[scalar-relativistic CCSD(T)] isolated neutral C–Cs atom pair, head-on impact, CM-frame energies, lowest electronic state obtained (remark: not checked against measurements): r_min(E = 1 eV) = 1.861 angstrom, r_min(E = 3 eV) = 1.681 angstrom, r_min(E = 10 eV) = 1.431 angstrom, r_min(E = 30 eV) = 1.192 angstrom, r_min(E = 100 eV) = 0.918 angstrom, r_min(E = 300 eV) = 0.663 angstrom
[HSE06] β-Ga2O3 (C2/m, monoclinic), O-site N, ground-state configuration in each charge state (remark: not checked against measurements): lowest principal value of the force dipole tensor at defect charge q = +1, Fermi level at the top of the valence band (positive when it dilates the crystal) = -7.3 eV, intermediate principal component of the defect elastic dipole in charge state +1, Fermi energy at the valence-band maximum, positive for a defect that expands the host = 5.5 eV, P_max(q = +1, EF = E_VBM), largest eigenvalue of the elastic dipole tensor (positive = expansion) = 9.8 eV
[LAK + Landauer transport] Σ15 (5-12)[11-2] symmetric tilt grain boundary in fcc Al (remark: the same calculation in r2SCAN missed its lab check): area-normalized resistance = 0.314 fΩ m², average reflection probability R = 30.6 %, Landauer conductance per unit cross-sectional area = 0.9744 ×10¹⁵ S/m²
[HSE06 (partly with r2SCAN force constants) + T-matrix and Boltzmann transport] zinc-blende BP (F-43m), As on B's site, neutral, 1e20 defects/cm³ (remark: the same calculation in r2SCAN missed its lab check; rough, as its electronic state depends on the k-points; the force constants are rough): κL reduction at 300 K = 73 %, thermal resistivity increment ΔW (300 K) = 5.0 m K/kW
[r2SCAN on r2SCAN+rVV10 geometries] uncovered (110) face of molybdenum, surface Mo atom (bonded to H and 10 Mo; level with the adsorbate-free surface's top heavy atom; one of 2 alike) beside the adsorbed product of the step Me* → CH2* + H* (earlier: Me is adsorbed alone), adsorption density 0.89 nm⁻² (remark: the product may have lower forms): Bader effective charge of molybdenum in the ground state = 0.10 e, Bader charge on core-ionised Mo, counting the hole's positive charge = -0.34 e
[r2SCAN+rVV10//rev-vdW-DF2] W2(O2CCF3)4(cr), molecules joined by long bonds, space group P-1, 1 formula unit per primitive cell, hypothetical packing copied from the Mo analogue (remark: the same calculation in rev-vdW-DF2 missed its lab check on differences between like compounds; melting and decomposition are ignored; a very soft mode may overstate the entropy and pressure): base-10 logarithm of the vapor pressure in Pa at 25 °C = -9.8, base-10 logarithm of the vapor pressure in Pa at 50 °C = -7.5, base-10 logarithm of the vapor pressure in Pa at 100 °C = -4.0, base-10 logarithm of the vapor pressure in Pa at 150 °C = -1.3, sublimation point at 1 Torr = 512 K
[ωB97M-V//ωB97X-D3(BJ)] gas-phase ion-pair formation e⁻ + SiMe2F2 → SiMeF2⁺ + CH3⁻ + e⁻ (remark: not checked against measurements): thermochemical threshold at 0 K = 11.73 eV
[r2SCAN+rVV10] (11-20)-plane 180° domain wall of wz-GaN, armchair inversion domain wall, biaxial strain of -3% normal to the polar axis (remark: this method missed its lab check): expansion normal to the domain wall = 5 pm